Q: What does DFT-r2SCAN give for tetragonal MnV8 (I4/mmm)?
A: The states at the Fermi level per eV per atom of its element (V 3d) is 1.22 and the states at the Fermi level per eV per atom of its element (Mn 3d) is 0.72.

Q: What does DFT-r2SCAN give for monoclinic NiSbP (P21/c)?
A: The states at the Fermi level per eV per atom of its element (Ni 3d) is 0.39, the states at the Fermi level per eV per atom of its element (Sb 5s) is 0.061, the states at the Fermi level per eV per atom of its element (Sb 5p) is 0.26 and the states at the Fermi level per eV per atom of its element (P 3p) is 0.29.

Task: estimate the DFT-r2SCAN result for triclinic Rh3MgY4O12 (P-1).
Answer: states at the Fermi level per eV per atom of its element (Y 4d) 0.040, states at the Fermi level per eV per atom of its element (Rh 4d) 1.35 and states at the Fermi level per eV per atom of its element (O 2p) 0.22

Q: What does r2SCAN+U give for Mn2Fe3Sn(PO4)6 (P1)?
A: The states at the Fermi level per eV per atom of its element (Mn 3d) is 1.32, the states at the Fermi level per eV per atom of its element (Fe 3d) is 0.024, the states at the Fermi level per eV per atom of its element (Sn 5s) is 0.002, the states at the Fermi level per eV per atom of its element (Sn 5p) is 0.003, the states at the Fermi level per eV per atom of its element (P 3p) is 0.007 and the states at the Fermi level per eV per atom of its element (O 2p) is 0.12.

Task: estimate the DFT-r2SCAN result for BaAg5Sn2 (Immm).
Answer: states at the Fermi level per eV per atom of its element (Ba 5d) 0.52, states at the Fermi level per eV per atom of its element (Ag 4d) 0.050, states at the Fermi level per eV per atom of its element (Sn 5s) 0.040 and states at the Fermi level per eV per atom of its element (Sn 5p) 0.64

Task: estimate the DFT-r2SCAN result for tetragonal Ti3S (I-4).
Answer: states at the Fermi level per eV per atom of its element (Ti 3d) 0.97 and states at the Fermi level per eV per atom of its element (S 3p) 0.060

Q: What does DFT-r2SCAN give for tetragonal Cu4KS3 (P4/mmm)?
A: The states at the Fermi level per eV per atom of its element (Cu 3d) is 0.40 and the states at the Fermi level per eV per atom of its element (S 3p) is 0.55.

Task: estimate the r2SCAN+rVV10 result for orthorhombic SnIn2As3 (Imm2).
Answer: states at the Fermi level per eV per atom of its element (In 5s) 0.11, states at the Fermi level per eV per atom of its element (In 5p) 0.12, states at the Fermi level per eV per atom of its element (Sn 5s) 0.099, states at the Fermi level per eV per atom of its element (Sn 5p) 0.13, states at the Fermi level per eV per atom of its element (As 4s) 0.042 and states at the Fermi level per eV per atom of its element (As 4p) 0.12